First-principles data

AgAuC2Ir2Y4 in I4/mmm / r2SCAN+SOC / ΔEf -0.75 eV/atom
LiVCoAl in F-43m / PET-OMat-S (machine-learned potential) / shear modulus (VRH average) 80.84 GPa / Hill Young's modulus EH 201.5 GPa / single-crystal elastic constant C11 225.8 GPa / single-crystal elastic constant C12 85.62 GPa / single-crystal elastic constant C44 88.91 GPa / Poisson's ratio νH in the Hill approximation 0.246
Al2Ta in P6_222, at p = 10 GPa / GGA-PBEsol (remark: without LO-TO splitting) / highest optical phonon frequency at Γ 382 cm-1
In2Pd in I4/mcm / MACE-MPA-0 (machine-learned potential) (remark: without LO-TO splitting) / highest optical phonon frequency at Γ 179 cm-1
Br2CdO2Sr2 in C2/m / r2SCAN+D3(BJ) (remark: without LO-TO splitting) / highest optical phonon frequency at Γ 573 cm-1
In2AlGaAs2Sb2 in Pm, +3% biaxial strain in the (001) plane, other dimensions held / LDA / total energy per atom referenced to zero strain 19.11 meV atom⁻¹ / average of the two in-plane principal stresses (tension taken as positive) 3.529 GPa
NbW3CN3 in Pmm2 / HSE / near-Fermi-level density of states (DOS, window half-width ≈ 0.2 eV) 0.331 states/eV per atom
Al5As4Sb in I-4m2 / optB86b-vdW (remark: doubtful) / average electron effective mass 0.35 m₀
PbS8Sn3 in R-3 / GGA-PBEsol / shear modulus (VRH average) 5.00 GPa / Hill Young's modulus EH 14.45 GPa / Γ-point frequency of the computational cell's topmost phonon branch 460.6 cm-1 / Poisson's ratio νH in the Hill approximation 0.445 / longitudinal wave speed cL in a polycrystal 3.371 km s⁻¹ / transverse wave speed cT in a polycrystalline solid 1.064 km s⁻¹
AsAuKRb in Ama2, at p = 1.5 GPa / PET-OMAD-S (machine-learned potential) / atomic volume 28.3 Å^3/atom
Ga4In2PSb5 in P3m1 / GGA-PBEsol (remark: without LO-TO splitting) / highest optical phonon frequency at Γ 332 cm-1
BaCaCu4Si4N2 in Cmmm / GGA-PBEsol / calculated bandgap energy 0.00 eV
I6LiNaSn2 in R3 / PET-MAD-S 1.6 (machine-learned potential) / atomic volume 38.6 Å^3/atom
CdSe2Te2Zn3 in Cm, ε_biax = +1.2% in the (001) plane / r²SCAN (remark: without LO-TO splitting) / highest optical phonon frequency at Γ 201 cm-1
AgFe2IO6 in R3 / r2SCAN+rVV10 / atomic volume 12.0 Å^3/atom
CrMnCoSi in F-43m / r²SCAN (remark: doubtful: the run may have ended in a false, metastable or unconverged electronic or spin state) / wavenumber of the lowest-lying optical phonon at the Brillouin zone centre (negative if imaginary) 183.8 cm-1
copper(II) sulfide in P6_3mc, ε_biax = +2.4% in the (0001) plane / r²SCAN / unit-cell parameter a 3.723 Å / c lattice constant 23.52 Å / ρ_calc 4.499 g/cm3 / mean nearest-neighbour (NN) spacing 2.242 Å / shortest bond length from S to its first coordination sphere 2.234 Å / maximum first-shell bond length around sulfur 2.267 Å [experimental value: unstrained CuS (P63/mmc): density = 4.6 g/cm³ (288 to 298 K)]
F6InTa in Fm-3m / r²SCAN / average electron effective mass 3.31 m₀
AsMgPd5 in P4/mmm / r²SCAN / atomic volume 15.7 Å^3/atom
HfMoSe2Te2 in P-3m1 / r2SCAN+rVV10 (remark: without LO-TO splitting) / highest optical phonon frequency at Γ 259 cm-1
CoLaP in I4_1md, using the LaRhP cell parameters / PBEsol+SOC / net magnetization 0.14 μB per atom
Ca2Ga2O5 in Ima2 / WC (remark: doubtful: it includes the strain energy of another functional's geometry) / ΔEf -2.42 eV/atom
SSeTe2Zn4 in P-42m / r²SCAN / atomic volume 24.7 Å^3/atom
S3Sb4SeTe2 in R3m, applied [11-20]–[1-100] shear of +1.8% / HSE06+D3(BJ) / calculated bandgap energy 0.31 eV